We ran HSEsol on Cd3 Mg1 P8 Si4 (P1, triclinic) and found that its cell volume per atom is 20.8 A^3/atom.
We ran DFT-HSE06 on Ga1 N1 O2 Zn2 (P6₃mc, hexagonal) and found that its formation energy is -1.21 eV/atom.
When B12 Ru5 Tc1 (P6̄2m, hexagonal) is calculated with DFT-PBEsol, the formation energy is -0.35 eV/atom.
We ran DFT-r2SCAN on Ba2 Hg1 O6 Ta1 (Fm3̄m, cubic) and found that its root-mean-square Fermi speed ⟨v_F²⟩^(1/2) is 4.64 10⁵ m/s.
When Al1 O5 Ti1 Y1 (C2/c, monoclinic) is calculated with DFT-r2SCAN, the computed direct band gap is 3.58 eV.
We ran DFT-r2SCAN on chalcopyrite-type LiPN₂ (temperature: 300, grain: 20) and found that its lattice thermal conductivity κ_L in the c direction at 300 K from the phonon BTE with the r2SCAN functional is 50.75 W m⁻¹ K⁻¹.
When Be1 C1 N2 Si2 (I4̄m2, tetragonal) (temperature: 300, grain: 20) is calculated with DFT-r2SCAN, the lattice thermal conductivity κ_L in the c direction at 300 K from the phonon BTE with the r2SCAN functional is 118.12 W m⁻¹ K⁻¹.
We ran Boltzmann equation in the hybrid HSE06 on VSe (P63/mmc) (temperature: 300) (remark: without scattering by spins) and found that its HSE06 lattice thermal conductivity κ_lat at 300 K, averaged over x, y and z is 18.6 W m⁻¹ K⁻¹, its min. principal κ_L (300 K, BTE, HSE06) is 15.99 W m⁻¹ K⁻¹ and its ratio of maximum to minimum directional lattice thermal conductivity at 300 K from the Boltzmann transport equation with HSE06 is 1.49.